When Ga3AlB2AsSb5 [Cm] is calculated with DFT-HSE06 (remark: doubtful: it includes the strain energy of another functional's geometry), the energy of mixing from Ga3Al3AsSb5 and Ga3B3AsSb5 in the P1 structure is 39.35 meV/atom.